[r2SCAN+rVV10] non-crystalline Si0.69B0.16Ba0.08Ca0.07O1.77 (remark: a learned potential made the glass): bond length (mean) = 1.833 Å, formation energy per atom (E_form) = -2.956 eV/atom
[r2SCAN+rVV10] amorphous B40Si33Ba27 oxynitride with 6% N (remark: a learned potential made the glass): bond length (mean) = 2.120 Å, formation energy per atom (E_form) = -2.810 eV/atom
[r2SCAN+rVV10] non-crystalline Si0.54Ca0.37B0.09OxNy (N/(N+O) = 0.43) (remark: a learned potential made the glass): bond length (mean) = 2.043 Å, formation energy per atom (E_form) = -2.287 eV/atom
[r2SCAN+rVV10] non-crystalline Si0.59Ca0.26B0.15OxNy (N/(N+O) = 0.39) (remark: a learned potential made the glass): bond length (mean) = 1.937 Å, formation energy per atom (E_form) = -2.269 eV/atom
[r2SCAN+rVV10] non-crystalline Sr0.36B0.35Si0.29OxNy (N/(N+O) = 0.05) (remark: a learned potential made the glass): bond length (mean) = 2.103 Å, formation energy per atom (E_form) = -2.891 eV/atom
[r2SCAN+rVV10] non-crystalline Si0.53Ca0.39B0.08OxNy (N/(N+O) = 0.43) (remark: a learned potential made the glass): bond length (mean) = 2.059 Å, formation energy per atom (E_form) = -2.287 eV/atom
[r2SCAN+rVV10] non-crystalline Si0.58Sr0.19B0.18Al0.05O1.695 (remark: a learned potential made the glass): bond length (mean) = 1.885 Å, formation energy per atom (E_form) = -3.002 eV/atom
[r2SCAN+rVV10] non-crystalline Si0.68Sr0.24B0.08OxNy (N/(N+O) = 0.59) (remark: a learned potential made the glass): bond length (mean) = 2.031 Å, formation energy per atom (E_form) = -1.895 eV/atom